When the bismuth scandium oxide Bi3ScO6 (R-3) is calculated with DFT-r2SCAN, the basal-plane hole effective mass is 1.3 m0 and the c-axis hole mass mh,c is 4.0 m0. We ran r2SCAN+rVV10 on copper antimony diselenide (Pm) and found that its Cu 3d orbital occupancy per atom is 9.8, its DOS-weighted average of E − EF over occupied Cu 3d states is -1.89 eV, its Sb 5s orbital occupancy per atom is 1.8, its DOS-weighted average of E − EF over occupied Sb 5s states is -9.13 eV, its Sb 5p orbital occupancy per atom is 2.6 and its Se 4p orbital occupancy per atom is 4.6.